Calculated properties

At the LDA level, V_Al⁰ in trigonal Ga5AlAs6 (P3m1, #156) (supercell of 48 atoms) (remark: doubtful: the moment doesn't fit the electron count, so bands are partly filled on this k-mesh) shows a net spin magnetisation per cell of 0.551 Bohr magnetons and a largest single-site spin moment (m_max) of 0.137 Bohr magnetons.
At the LDA level, a neutral Te vacancy (site 4 of 4) in Ge7S2SeTe4 (Cm) (42-atom cell) shows a calculated largest eigenvalue gap in the neighborhood of the Fermi level of 0.318 eV and a calculated HOMO-LUMO gap of 0.318 eV.
At the non-SCC DFTB (tight binding) level, the (0001) surface plane of quartz (silica) (P3221, #154) (t_film = 5.5 Å) shows a surface energy γ of 1.6 J/m2. Experiment gives SiO2 (quartz, P3121) a mean surface energy of 0.78 J/m² (powder).
According to PBEsol, the (110) surface of chalcopyrite CuGaSe2 (I-42d) (11.9 Å film) has a mean nearest-neighbour distance of 2.375 angstrom, a geometric slab thickness excluding atomic radii of 10.64 angstrom and a closest atom–atom distance of 2.313 angstrom.